Simulation summary

VSnSSe3 (space group Pm, No. 6), 2D sheet, layer count 2 by DFT-LDA -> net magnetic moment 0.14 μB/atom
Ti4Fe2As3 (space group Amm2, No. 38) by DFT (PBEsol) -> net magnetic moment 0.23 μB/atom